Computed values

Calculations on Rh2 Zr1 in P63/mmc, No. 194 with SevenNet-0 (machine-learned potential) yield a min. optical phonon freq. at Γ (imag. as negative) of 29.54 cm^-1. With HSE06+D3, we obtain for Br1 I2 in C2, No. 5 (+3% uniaxial strain along [010], other dimensions held) (remark: doubtful: it relaxed to a cell whose proportions differ from the given one's by over 8%) a theoretical smallest valence-to-conduction band gap at the same k-point of 2.567 eV, an energy difference ΔE with respect to the unstrained lattice of 0.387 meV/atom and an axial stress under uniaxial loading (tensile positive) of 0.140 GPa.